First-principles data

At the r2SCAN+rVV10 level, C24H32N6O2S4 (P-1) shows a convex hull distance ΔE$_{hull}$ of 210 meV/atom, a cohesion energy of 4.59 eV/atom and a D$_{calc}$ of 1.39 g/cm^3.
At the r2SCAN level, ScZr$_2$P (Cmcm) shows an occupation n_3d per Sc atom of 1.8, a centre of gravity of the occupied Sc 3d states with respect to the Fermi energy of -1.36 eV, an occupation n_4d per Zr atom of 3.2, a centre of gravity of the occupied Zr 4d states with respect to the Fermi energy of -1.71 eV, an occupation n_3p per P atom of 3.8 and a centre of gravity of the occupied P 3p states with respect to the Fermi energy of -3.94 eV.
According to r2SCAN+rVV10 shifted to the HSE06 gap, C$_{10}$H$_{14}$CrN$_2$NaO$_8$ (C2/c) has a direct absorption onset at α = 1 μm⁻¹ of 6.37 eV, a computed excess of the optical onset over the energy gap of 0.89 eV, a direct absorption onset at α = 10 μm⁻¹ of 6.53 eV, a 589 nm absorption coefficient due to k-conserving transitions of 0.00 per μm and a theoretical maximum power conversion efficiency of a 0.5 μm thick solar cell from direct absorption of 0.0 %.
According to r2SCAN, BaIrP (P2$_1$3) has a G-modulus of 36.2 GPa, a modulus of elasticity of 97.2 GPa, a Poisson ratio (ν) of 0.34, a D$_{calc}$ of 8.71 g/cm^3, a bulk modulus (K) of 101 GPa and a universal anisotropy factor A$_U$ of 0.24.